DFT results

r²SCAN gives an O atom (bonded to 2 Ga and 1 Zn; 3.48 Å from the defect) at interstitial H (charge +1; as a hydroxyl; nearest metals Ga at 2.3 Å, Ga at 2.6 Å, In at 2.7 Å, Ga at 2.9 Å and Ga at 3.1 Å) in a-InGaZnO4 (low density, 4.75 g/cc) (remark: such values missed their lab check; a learned potential made the glass; includes a lasting rearrangement of the glass) an electric quadrupole coupling constant C_Q of the O-17 nucleus of 6.09 MHz and an electric field gradient asymmetry parameter of 0.50.